Simulation summary

| crystal | system | functional | remark | isotropic hf interaction constant a of ⁶⁹Ga [MHz] | Ga-69 dipolar hyperfine constant A_dip (A∥ = A_iso + 2A_dip) [MHz] |
|---|---|---|---|---|---|
| wurtzite gallium(III) nitride | vacancy–Mg defect pair (VN–MgGa), charge +1, spin 1/2, about Cs symmetry, nucleus: Ga with 3 N at 1.89 to 1.90 Å, with the most spin, mean of 2 alike | DD-PBE0 on HSE06 geometries | this charge is never the stable one; the isotropic part lacks core polarization | 93.8 | 31.9 |